First-principles data

Within LDA, rhombohedral Mo₆Nb in R-3m, #166 is found to have a density of states within about 0.2 eV of the Fermi level of 0.532 states/eV per atom.